First-principles data

| compound | symmetry | functional | remark | enthalpy of mixing ΔH_mix from the Cmcm end members Hf2BN and Sn2BN [meV/atom] |
|---|---|---|---|---|
| Sn5Hf3B4N4 | Cm | DFT-r2SCAN | doubtful: it includes the strain energy of another functional's geometry | 29.41 |